Calculated properties

compound & symmetry & system & theory & remark & result \\
\hline
Ga4TeSeS2 & Pm & - & r2SCAN+D3(BJ) & - & ΔH_f -0.66 eV per atom \\
Nb2W2Mo & Fmm2 & (110) surface, 7.8 Å film & DFT-HSE06 & doubtful: it includes the strain energy of another functional's geometry & surface formation energy 3.35 J/m2 \\
RuFeSi (100) surface & Cmcm & t_film = 3.8 Å & SevenNet-l3i5 (machine-learned potential) & - & surface formation energy 2.77 J/m2 \\
Co3PdN & Pm-3m & In substituting for Pd, 1 in 8 & PBEsol+DMFT & - & largest long-lived d-shell local moment in the paramagnetic state 1.079 μB; largest unscreened (instantaneous) d-shell local moment 1.697 μB \\
Ta4Mn & I4/m & - & r2SCAN+rVV10 & - & cell volume per atom 16.4 A^3/atom \\
CuIn & - & (10-10) film, about 11 Å thick, with Al for the outermost In & DFT-r2SCAN & - & vacuum work function 4.55 eV \\
LaRh2Cu4 & I4/mmm & - & HSE12 & - & DOS within ~0.4 eV of E_F 0.532 states/eV per atom \\
CsKC2 & Pnma & (010) surface, 8.8 Å film & DFT-HSE06 & - & surface formation energy 0.26 J/m2 \\